Calculated properties

dissociation of adsorbed CCHCH2CCCHCHC to adsorbed CCH2CHC and CCHCHC on the Ru(0001) surface with CN preadsorbed at a coverage of 2.0 nm⁻², slab cell with a surface area of 1.02 nm² | rev-vdW-DF2 (remark: not checked against measurements; close to its periodic image, so may depend on the cell's size) | reaction energy (each species adsorbed separately) -0.46 eV
aluminum nitride, vanadium incorporated on the aluminum sublattice, zero charge, 2 unpaired e⁻, directional avg. | HSE06 (partly with r2SCAN force constants) + T-matrix and Boltzmann transport (remark: the same calculation in r2SCAN missed its lab check; leaves out scattering by the defect's spin or reorientation) | threshold defect concentration (lowering the lattice thermal conductivity at 300 K by 10%) 8.3e+18 cm⁻³ | threshold defect concentration (lowering the lattice thermal conductivity at 300 K by 50%) 1.5e+20 cm⁻³
IGZO in #10, O_i–O_i, Ga and Zn ordered in rows, charge -2, on the O site with 2 Ga at 1.89 to 1.90 Å and 2 Zn at 1.99 to 2.34 Å, atom: Zn with 6 O at 1.98 to 2.48 Å, 2.1 Å from the defect | r2SCAN ΔSCF (remark: such values missed their lab check, which had only other elements) | core-level Zn 2p binding-energy shift (relative to the perfect crystal) -0.91 eV | initial-state part of the Zn 2p shift (relative to the perfect crystal) -0.97 eV | final-state (screening) part of the Zn 2p shift (relative to the perfect crystal) 0.06 eV
the gas-phase ligand exchange MoF6 + AlCl3 → MoClF5 + AlCl2F | PBE0-D3(BJ)//ωB97X-D3(BJ) (ωB97X-V for some structures) (remark: not checked against measurements) | transition-state enthalpy at 298 K (relative to the separated reactants, singlet path, step 1 of 2) -21.5 kJ/mol
isolated neutral Ti–Cr atom pair, lowest potential curve found, separated-atom asymptote set to zero | scalar-relativistic ωB97M-V (remark: not checked against measurements) | interaction energy (0.5 Å apart) 1000.0 eV | interaction energy (0.6 Å apart) 528.1 eV | interaction energy (0.7 Å apart) 282.5 eV | interaction energy (0.8 Å apart) 157.8 eV | interaction energy (0.9 Å apart) 90.92 eV | interaction energy (1 Å apart) 53.29 eV
noncrystalline SiO2 with a surface Si-CH3 concentration of 4.1 per nm², reaction MoCl5 → MoCl4* + Cl* (opening one of the surface's Si-O bonds), A = 1.45 nm², P = 10 Pa | transition-state theory on optB88-vdW//r2SCAN+rVV10 (remark: r2SCAN+rVV10 missed its lab check on sticking probabilities; may include the release of crowding strain; one patch of a glass that a learned potential made; the product can fall back, so it assumes a further step that takes 1 s; the slab may have a lower form; with estimated vibrations) | log10 of the net rate per site in s⁻¹, ignoring competing reactions (150 °C) -25.7 | log10 of the net rate per site in s⁻¹, ignoring competing reactions (250 °C) -23.2 | log10 of the net rate per site in s⁻¹, ignoring competing reactions (350 °C) -21.5 | log10 of the net rate per site in s⁻¹, ignoring competing reactions (450 °C) -20.2
amorphous AlF3, reaction Al(NMe2)3* → Al vacancy + Al(NMe2)3(g) at a top Al atom (originally bonded to 5 F), 1.39 nm² cell | ωB97M-V//r2SCAN+rVV10 (remark: not checked against measurements; one site of one small amorphous model) | desorption energy of the etch product 4.31 eV
amorphous multicomponent oxide with In, Ga and Zn cations in a mole ratio of 5:1:6, In atom (bonded to 6 O; 3.52 Å from the defect) at interstitial H (charge -1; as H on metal; nearest metals In at 1.9 Å, Zn at 1.9 Å, Zn at 3.0 Å, In at 3.1 Å and In at 3.3 Å) | HSE06 on r2SCAN geometries (remark: such values missed their lab check, which had only other elements; a learned potential made the glass; usually not the lowest form at this charge; the sign means little, as η is near 1) | quadrupole coupling C_Q of ¹¹⁵In 154 MHz
m-HfO2 (211) twin boundary | r2SCAN (remark: from thin grains and few k-points, so it can be tenths of an eV off; the two grains' band edges are offset, which narrows the gap; may depend on the cell's size) | highest occupied level relative to the bulk valence band maximum 0.19 eV | lowest empty level relative to the bulk conduction band minimum 0.10 eV
copper in #225, vacancy-trapped fluorine, nearest neighbors of F: 12 Cu | RPBE on rescaled r2SCAN geometries (remark: not checked against measurements) | binding energy of interstitial F to the vacancy (positive if they attract, without zero-point energy) 1.86 eV
bare (0001) surface of α-Al2O3, etch step *OH + *OH → *O + H2O(g) (H2O forming from OH and a neighbouring OH; once the site has reacted with 2 HF), 1.37 nm² slab cell | transition-state theory on rev-vdW-DF2//r2SCAN+rVV10 (remark: not checked against measurements; the initial surface may have a lower form; the products lie above the transition state) | log10 of the rate constant of crossing the barrier in s⁻¹ (25 °C) -9.6 | log10 of the rate constant of crossing the barrier in s⁻¹ (250 °C) 0.4 | log10 of the rate constant of crossing the barrier in s⁻¹ (600 °C) 5.8
hydroxylated monoclinic ZrO2(-111), with 4.5 bridging OH per nm², carrying the product of O-H* + Ru(tmm)(CO)3 → O-Ru(CO)3(tmm·H)*, reaction Ru(CO)3(tmm·H)* + H2 → Ru(CO)2(tmm·H)(H2)* + CO, 1.33 nm² cell, gas at 10 Pa | transition-state theory on ωB97M-V//r2SCAN+rVV10 (remark: not checked against measurements; a lower path may exist; the ligand could probably leave far faster unaided) | Arrhenius activation energy of the reaction from the adsorbed state (250 °C) 0.92 eV | log10 of the rate constant of the reaction from the adsorbed state in s⁻¹ (250 °C) 5.4 | log10 of the reverse rate constant in s⁻¹ (250 °C) 10.6 | log10 of the reaction probability per collision (250 °C) -8.0
amorphous Ga2O3 (a-Ga2O3), O atom (bonded to 3 Ga; 3.39 Å from the defect) (the higher in shift of 2 such) at an O vacancy (charge 0; the missing O was bonded to 3 Ga; nearest metals Ga at 1.7 Å, Ga at 1.9 Å, Ga at 3.1 Å, Ga at 3.2 Å and Ga at 3.7 Å) | r2SCAN (remark: not checked against measurements; a learned potential made the glass; includes a lasting rearrangement of the glass; with the core hole its sign may differ) | initial-state O 1s binding-energy shift (relative to its element's mean in the defect-free film) -0.02 eV | initial-state O 1s binding-energy shift (relative to the same atom without the defect) -0.30 eV
clean Rh(111), surface Rh atom (bonded to 9 Rh, and to Ru of the adsorbate; level with the adsorbate-free surface's top heavy atom; one of 3 alike) beside the adsorbed product of the step RuCp2 → Ru(C5H5)* + C5H5*, surface concentration Γ = 1.01 nm⁻² | r2SCAN on r2SCAN+rVV10 geometries (remark: the product may have lower forms) | Bader charge of Rh (ground state) -0.10 e | Bader charge of Rh (with the core hole, counting its charge) -0.21 e
polar orthorhombic (Pca21) HfO2 with Zr on 75% of the cation sites, σ = 0, single SQS configuration, Zr24Hf8O64 | r2SCAN+rVV10 | volume per cation site 33.69 Å³ | mean polar displacement of the anions from their fluorite sites 0.288 Å
Mo(110)-(2×1)-O (θ = 1/2, 3-fold hollow sites), F atom (bonded to Mo; F-Mo 1.84 Å; one of 2 alike) of intact adsorbed MoF6, surface concentration Γ = 0.89 nm⁻² | RPBE ΔSCF on r2SCAN+rVV10 geometries (remark: its lab check passed, but had no case like this; partly dissociated, with a bond stretched by over 18%; at best metastable, as a reacted form is lower; a bond of the surface opens) | core-level F 1s binding energy (from the Fermi level, calibrated to one measured line) 683.78 eV
clean CoSi2(111) surface with Si–Co–Si trilayer termination, N atom (in C6H18N3Si; bonded to 2 C and Si) of reacted SiH(NMe2)3 (split into C6H18N3Si (on Co and Si) and H (on Co)), surface concentration Γ = 0.91 nm⁻² | PBEsol ΔSCF on r2SCAN+rVV10 geometries (remark: its lab check passed, but had no case like this; other products may be lower; the hole is probably overscreened in this small cell) | core-level N 1s binding energy (from the Fermi level, calibrated to one measured line) 399.11 eV
free-standing α-Al2O3(10-10) thin film (corundum, R-3c, 8 cation layers), indexed on a 4.8 × 4.8 × 13.0 Å cell, 2×1 cell, bare, doped with 1 Y for Al per 123 Å² cell, dopants in the middle layers | LDA on r2SCAN+rVV10 geometries (remark: not checked against measurements) | solution energy (taking up bixbyite Y2O3 and giving off corundum) 1.353 eV per Y | magnitude of the change on doping in the vacuum-level step 0.03 eV
an isolated pair of neutral Re and Hg atoms, lowest electronic state found, relative to the separate atoms | scalar-relativistic Hartree-Fock (remark: not checked against measurements; lacks spin-orbit coupling, which matters here) | interaction energy (2 Å apart) 7.457 eV | interaction energy (2.2 Å apart) 3.807 eV | interaction energy (2.4 Å apart) 2.112 eV | interaction energy (2.6 Å apart) 1.170 eV | interaction energy (2.8 Å apart) 0.681 eV
silicon in #227, ordered substitutional alloy with Ge occupying 1/32 of the Si sites, I-43m Si31Ge cell, zero net charge, [111] tensile loading, transverse and shear stresses relaxed | HSE06 on r2SCAN geometries (remark: not checked against measurements; a rough estimate, from a coarse k-mesh; earlier instabilities weren't tested) | ideal tensile strength (estimated at r2SCAN's peak strain) 22.0 GPa
rutile TiO2 with 2 Nd for Ti and 1 O vacancy in 16 formula units, lowest arrangement found, stress-free, space group P1, the ideal rutile cell's axes a ≤ b | LDA (remark: not checked against measurements; the rutile cell is partly reconstructed; the rutile cell can't hold a distortion that may lower it; undoped rutile TiO2 comes out much too soft; includes local shifts around the defects) | mean polar displacement of Ti along a 0.047 Å | mean polar displacement of Ti along b 0.040 Å | mean polar displacement of Ti along c 0.020 Å
monoclinic HfO2 (P21/c) alloyed with Lu and Ta at 3.12% and 3.12% of the metal sites, respectively, σ = 0, single SQS configuration, Hf30LuTaO64 | r2SCAN+rVV10 (remark: not checked against measurements) | Hill bulk modulus 188 GPa | Hill shear modulus 103 GPa
Σ93 (825)[11-2] symmetric tilt grain boundary in fcc Ir | r2SCAN | radius of the largest interstitial hole, to the nearest nucleus 2.33 Å
SiHI3 adsorbed on Si-terminated hexagonal MoSi2(10-11) | detailed balance with unit sticking on optB88-vdW//rev-vdW-DF2 (remark: the same calculation in rev-vdW-DF2 missed its lab check on binding energies) | log10 of the desorption rate constant in s⁻¹ (200 °C) 9.2 | log10 of the desorption rate constant in s⁻¹ (300 °C) 10.5 | log10 of the desorption rate constant in s⁻¹ (400 °C) 11.4
polar orthorhombic (Pca21) Hf0.5Zr0.5O2 with Si on 6.25% of the cation sites, (111) thin film, in-plane biaxial strain -1%, one Hf15Zr15Si2O64 quasirandom supercell, homogeneous ferroelectric switching with the path passing through the tetragonal polymorph | r2SCAN (remark: the same calculation in r2SCAN+rVV10 missed its lab check; the tetragonal structure is distorted; real films switch at far lower fields) | intrinsic coercive field from the path's steepest slope (forward) 11.2 MV/cm | intrinsic coercive field from the path's steepest slope (backward) 9.1 MV/cm
interstitial H in non-crystalline In-Zn oxide of metal ratio In:Zn = 1:3, hydroxyl on Zn and In (O–metal distances 1.96 and 2.08 Å in that order), charge -1, closest O to H outside the hydroxyl at 2.73 Å | r2SCAN (remark: a learned potential made the glass; this method's wavenumbers just missed their lab check) | harmonic O-H stretch wavenumber 3416 cm-1 | O-H bond length 0.976 Å | Bader charge of H 0.50 e
amorphous In-Ga-Zn oxide (In:Ga:Zn = 1:2:1), O atom (neighbours Zn at 1.98 Å (which has 4 O), Zn at 2.00 Å (4 O), In at 2.17 Å (6 O), In at 2.22 Å (5 O); 2.65 Å from the defect) at interstitial H (charge -1; as H on metal; nearest metals In at 1.8 Å, Ga at 2.2 Å, Ga at 2.7 Å, Zn at 3.1 Å and In at 3.1 Å) | HSE06 on r2SCAN geometries (remark: such values missed their lab check; a learned potential made the glass; usually not the lowest form at this charge) | quadrupole coupling C_Q of ¹⁷O 2.81 MHz | field-gradient asymmetry η 0.34
gaseous Sn(OtBu)2⁻, doublet, anion of: bis(tert-butoxo)tin | ωB97X-D3(BJ) | Hirshfeld charge on the Sn atom -0.05 e | least positive Hirshfeld charge on one tert-butoxo ligand -0.49 e | most positive Hirshfeld charge on one tert-butoxo ligand -0.46 e | Hirshfeld spin population on the Sn atom 0.81 | lowest Hirshfeld spin population on one tert-butoxo ligand 0.09 | highest Hirshfeld spin population on one tert-butoxo ligand 0.10
aluminum antimonide, Ga_Al center, uncharged defects at 1E20/cm3, 300 K, relaxation-time approx. | PBEsol (partly with r2SCAN force constants) + T-matrix and Boltzmann transport (remark: the same calculation in r2SCAN missed its lab check) | phonon frequency (below which 50% of the heat is carried) 1.2 THz | phonon mean free path (below which 50% of the heat is carried) 400 nm
4H-SiC(0001) slab with one H adsorbed on every first-layer Si atom, band of the torsion of CH3 bonded to Si (2 modes per cell) at the reacting site after the step Si-H* + SiMe3(NMe2) → Si-SiMe3* + HNMe2, 1.0 nm² per periodic cell | PBEsol (remark: not checked against measurements; the product may have lower forms; less sure, as it couples to atoms that were held; rough, from few k-points) | infrared intensity (per cell, summed over both in-plane directions) 0.9 km/mol
amorphous Si3N4 surface with 4.3 NH2 nm⁻² and 4.3 NH nm⁻², Mo(CO)6 adsorbed on a full inhibitor layer of 1,2,4-triazole (bound by triazole + NH2* → C2H2N3* + NH3; 3.4 per nm²), A = 1.16 nm², P = 10 Pa | transition-state theory on optB88-vdW//r2SCAN+rVV10 (remark: not checked against measurements; one patch of a glass that a learned potential made; the slab has a lower form; with estimated vibrations) | log10 of the equilibrium fractional coverage by the intact molecule, ignoring reactions (250 °C) -5.7
gallium antimonide, Ge_Ga center, charge state +1, free-carrier scattering neglected, defect concentration 1 × 10²⁰ cm⁻³ | HSE06 (partly with r2SCAN force constants) + T-matrix and Boltzmann transport (remark: the same calculation in r2SCAN missed its lab check on dopants that give free carriers; the defect's scattering is probably a little low; the change in the bonds probably reaches beyond the atoms calculated) | lattice thermal conductivity at 300 K (with only the defect's force-constant change) 38.5 W/(m K)